Simulation summary

| formula | space group | case | method | remark | cell volume per atom [Å³ per atom] |
|---|---|---|---|---|---|
| orthorhombic copper germanium sulphide (Cu$_2$GeS$_3$) | Imm2 | - | r2SCAN | - | 18.3 |
| CoNi2Ga | P4/mmm | - | LDA | - | 10.6 |
| monoclinic AgCoLa$_2$ | P2$_1$/m | - | PBEsol | - | 24.1 |
| ZrMnGe | P-62m | spins parallel | MS-PBEl | - | 16.9 |
| trigonal Cd$_6$Se$_5$Te | P$\bar{3}$m1 | - | PET-MAD-S 1.6 (machine-learned potential) | - | 23.8 |
| trigonal Al$_2$FeMn$_4$O | P$\bar{3}$m1 | - | SevenNet-0 (machine-learned potential) | doubtful: it relaxed to a cell whose proportions differ from the given one's by over 8% | 12.9 |
| IrPt | I41/amd | - | r²SCAN-L | - | 15.1 |
| orthorhombic CuScSe$_4$Sn | Imma | - | r2SCAN | - | 23.7 |
| trigonal AsB$_2$N | P3m1 | - | rev-vdW-DF2 | - | 12.1 |
| rhombohedral CdSe$_4$TeZn$_4$ | R3m | - | PBEsol | - | 24.5 |
| Ba3SiS4O | R3m | at 1 GPa | HSE06 | - | 27.4 |
| tetragonal Ag$_3$Pt$_4$W | I4/mmm | - | r2SCAN | - | 16.0 |